DFT results

PbSnSTe (R3m), (11-20) surface, 4.4 Å film; HSE06@PBE; E_vac − E_VBM 5.1 eV
hexagonal WMo₃S₈ (P6̄m2, hexagonal), Br dopant on a S site (site 4 of 4), 1 in every 24 substituted; rVV10 (remark: doubtful); computed largest gap near E_F 0.395 eV
D023-ZrGa3 (I4/mmm), (100) surface, 4.0 Å film; PBE (remark: doubtful); DOS within ~0.2 eV of E_F 0.556 states/eV per atom
rhombohedral InAlO₃ (R32, rhombohedral); PBE; conduction-band effective mass 0.25 mₑ
(010)-oriented orthorhombic GaAlN₂ surface (Pmc2₁, orthorhombic), 11.0 Å slab; r2SCAN (remark: doubtful: it includes the strain energy of another functional's geometry); specific surface energy 1.9 J m⁻²
CoNiGeSi (P21/m), (001) surface, 11.7 Å film; PBEsol; DOS within ~0.2 eV of E_F 0.486 states/eV per atom
MoWO6 (Amm2); PBEsol; bulk modulus B 138 GPa
Sc3In2N5 (I4/mmm), (110) surface, 6.8 Å film; LDA; E_vac − E_VBM 4.5 eV